Simulation summary

PtPdSi2 (Pmc2_1), biaxially strained by +2.4% in the ordered crystal's own (010) plane by DFT-PBE => density of states within about 0.4 eV of the Fermi level 0.255 states/eV per atom
Cu2OSe (P-4m2) by rSCAN => density of states within about 0.4 eV of the Fermi level 0.400 states/eV per atom
Ti2WMoAl12 (I4/mmm), neutral Mo-on-Ti antisite, periodic cell with 32 atoms by revPBE => density of states within about 0.4 eV of the Fermi level 0.328 states/eV per atom
AuSb2 (Pa-3), neutral Au vacancy, 24-atom cell by DFT-PBE => density of states within about 0.4 eV of the Fermi level 0.477 states/eV per atom
Zr4Nb2CN5 (P2/m), close dopant pair by DFT-PBEsol => density of states within about 0.4 eV of the Fermi level 0.335 states/eV per atom
Ba2Fe4P3Br3 (Amm2) by DFT-PBEsol => density of states within about 0.4 eV of the Fermi level 0.654 states/eV per atom, spin polarisation near the Fermi level -28.71 %, largest spin moment on one atom 2.414 μB
CSi3 (P3m1), neutral vacancy on the C sublattice, periodic cell with 36 atoms by RPBE => density of states within about 0.4 eV of the Fermi level 0.164 states/eV per atom
NiCuZn2 (Pmmm), neutral Cu-on-Ni antisite, periodic cell with 32 atoms by DFT-PBEsol => density of states within about 0.4 eV of the Fermi level 0.367 states/eV per atom